DFT-PBEsol run on samarium chromium silicide (SmCr₂Si₂) [I4/mmm, no. 139] finished: bulk modulus B_0 = 122 GPa
DFT (r2SCAN) run on zirconium tantalum germanide (Zr₂Ta₄Ge₅) [Ibam, no. 72], ISPIN = 1 finished: crystallographic density D_x = 11.17 g/cc, E_coh = 6.27 eV/atom, DOS at E_F = 0.358 per eV per atom
DFT (r2SCAN) run on intermetallic Mn₆IrGa [Fm3̄m, no. 225] finished: formation energy from the elements = -0.2 eV/atom
DFT (r2SCAN) run on TcTa₂K₃O₈F [Cmmm, no. 65] finished: formation energy from the elements = -2.6 eV/atom
r2SCAN+U run on nickel chromium oxide (NiCrO₃) [R3c, no. 161] finished: crystallographic density D_x = 5.58 g/cc, DOS at E_F = 0.195 per eV per atom
r2SCAN+rVV10 run on Ti₂OSe₂ [P2₁/m, no. 11] finished: magnetic moment per atom = 0.0 Bohr magnetons per atom
DFT (r2SCAN) run on intermetallic HfGa [P4/mmm, no. 123], ISPIN = 1 finished: formation energy from the elements = -0.4 eV/atom
r2SCAN+rVV10 run on ScTeI₇ [P2₁/c, no. 14] finished: crystallographic density D_x = 4.88 g/cc, formation energy with respect to competing phases = 12 meV per atom, E_coh = 2.58 eV/atom
DFT (r2SCAN) run on tungsten boride (W₃B) [R3̄c, no. 167], (011̄2) facet finished: work function Φ = 4.0 eV
r2SCAN+rVV10 run on Bi2Mg8Te5 [C2], (310) surface finished: specific surface energy = 0.5 J/m²
r2SCAN+rVV10 run on SrBr₂Cl₄ [Cmce, no. 64] finished: formation energy from the elements = -1.3 eV/atom
DFT (r2SCAN) run on aluminum niobium oxide (AlNbO₃) [P6̄m2, no. 187] finished: atomic volume = 10 Å^3/atom
DFT (r2SCAN) run on intermetallic MnCoAl [P4mm, no. 99] (remark: the magnetic order is undecided) finished: maximum magnetic moment on an individual atom = 3.36 μ_B, saturation magnetisation μ_0M_s = 0.00 T, spin polarization ratio at the Fermi energy (absolute value) = 0.00 %, energy by which FM order is favored over the best competing order = -108 meV per magnetic atom
DFT (r2SCAN) run on Mg₂Ca₃As₂S₂ [R3̄m, no. 166] finished: crystallographic density D_x = 3.03 g/cc, formation energy with respect to competing phases = 27 meV per atom, E_coh = 4.07 eV/atom
DFT (r2SCAN) run on hafnium tantalum carbide (HfTa₂C₂) [R3̄m, no. 166] finished: magnetic moment per atom = 0.0 Bohr magnetons per atom
r2SCAN+rVV10 run on SbTe₃ [R3̄m, no. 166] finished: atomic volume = 31 Å^3/atom